Simulation summary

La2Ni4AlP3 (P-4m2), Ga(Al) center, 1 in 4 by PET-MAD-S 1.6 (machine-learned potential) → substitution energy E_sub 0.11 eV
V6MoRu (P4/mmm), Mn substituting for V (site 1 of 3), 1 in 24 by BEEF-vdW (remark: doubtful: it includes the strain energy of another functional's geometry) → substitution energy E_sub -0.43 eV
SnGe2 (I-4m2), Al(Ge) center (next to 4 Sn), 1 in 20 by r2SCAN+SOC (remark: doubtful: it includes the strain energy of another functional's geometry) → substitution energy E_sub 0.44 eV
In7As3Sb4 (C2/m), Si(In) center (next to 1 As and 5 Sb), 1 in 21 by rev-vdW-DF2 (remark: doubtful: it includes the strain energy of another functional's geometry) → substitution energy E_sub 0.65 eV
Nb2WSi3C6 (P3m1), Ge(C) center (site 1 of 6), 1 in 24 by PET-OMAD-S (machine-learned potential) → substitution energy E_sub 2.95 eV
Fe3Al2Si3 (P-1), Zn(Al) center (15-fold site), 1 in 8 by r2SCAN → substitution energy E_sub 0.94 eV
Au2Cu2Sn (P4/mbm), Pb(Sn) center, 1 in 6 by SOGGA (remark: doubtful: it includes the strain energy of another functional's geometry) → substitution energy E_sub 0.58 eV
Na2Ga2GeS6 (Fdd2), Pb substituting for Ge, 1 in 4 by MACE-MPA-0+D3(BJ) (machine-learned potential) → substitution energy E_sub 1.55 eV
AgNO3 (R-3c), Hg substituting for Ag, 1 in 6 by r2SCAN+D4 (remark: doubtful: it includes the strain energy of another functional's geometry) → substitution energy E_sub 0.99 eV
Ag2Cu2TiS4 (I-42m), Hf(Ti) center, 1 in 4 by r2SCAN → substitution energy E_sub 0.07 eV
orthorhombic CuGeO3 (Pmma), V substituting for Ge, 1 in 8 by r2SCAN+D3(BJ) (remark: not the ground state) → substitution energy E_sub -2.10 eV
La2PdZnAs2O2 (P-4m2), Sn(As) center, 1 in 8 by vdW-DF3-opt2 (remark: doubtful: it includes the strain energy of another functional's geometry) → substitution energy E_sub 0.43 eV